At the HISS level, H_i near Al$_2$O$_3$/In-terminated InAs(001) (2.0 Å into the InAs from interface 2, the lower cation-terminated (001) face of InAs against Al2O3, bonded to 1 As at charge +1, bonded to 1 In at charge -1, Fermi level at the VBM of InAs, against H2 molecules) (remark: one site in one model; not checked against measurements) shows a formation energy (charge 0) of 0.90 eV and a formation energy (charge -1) of 1.41 eV.
At the PBE0-D3(BJ)//ωB97X-D3(BJ) level, the homogeneous gas-phase protolytic reaction between GeCl$_4$ and CH$_3$CH(CH$_3$)OH producing GeCl$_3$OCH(CH$_3$)$_2$ and HCl (remark: the same calculation in ωB97M-V missed its lab check on activation energies) shows an activation enthalpy at 298 K (from separated reactants, singlet path) of 53.0 kJ/mol.